Calculated properties

We ran rev-vdW-DF2//r²SCAN+rVV10 on As(OEt)3 adsorbed on α-cristobalite SiO2(101) with 4.9 single silanols per nm² (not dissociated, surface concentration 0.61E14 cm-2) (remark: the same calculation in r2SCAN+rVV10 missed its lab check) and found that its adsorbate binding energy Eb (more negative = stronger binding) is -1.06 eV.

We ran r²SCAN+rVV10 on AsH3 adsorbed on Cl-terminated Si(100)-(2×1) with one Cl per dimer atom (not dissociated, surface concentration 0.85E14 cm-2) (remark: not checked against measurements) and found that its adsorbate binding energy Eb (more negative = stronger binding) is -0.15 eV.

We ran r²SCAN+rVV10//rev-vdW-DF2 on cymene adsorbed on Ru(10-11) (cymene: p-cymene) (remark: the same calculation in rev-vdW-DF2 missed its lab check) and found that its adsorption energy ΔE_ads (exothermic negative) is -3.46 eV and its formation energy referenced to gas-phase CH4 and H2 is 6.39 eV.

We ran rev-vdW-DF2//r²SCAN+rVV10 on atomic S adsorbed on hydroxylated α-Al2O3(0001), with 15.3 bridging OH per nm² (coverage of 0.73 nm⁻²) (remark: not checked against measurements) and found that its adsorbate binding energy Eb (more negative = stronger binding) is -1.72 eV.

When Sn(NMe2)4 adsorbed on fluorinated monoclinic HfO2(001), with 7.6 bridging F per nm² (not dissociated, surface concentration 0.95E14 cm-2) is calculated with ωB97M-V//r²SCAN+rVV10 (remark: not checked against measurements; one of several forms of this termination; the surface is metastable, as it has a lower form), the adsorbate binding energy Eb (more negative = stronger binding) is -3.18 eV.

We ran rev-vdW-DF2 on CH2CHC(O)CHCHCCH_ads on molybdenum (110) (remark: this method missed its lab check) and found that its adsorption energy ΔE_ads (exothermic negative) is -7.27 eV and its formation energy taking CH4(g), H2O(g) and H2(g) as reference states is 4.32 eV.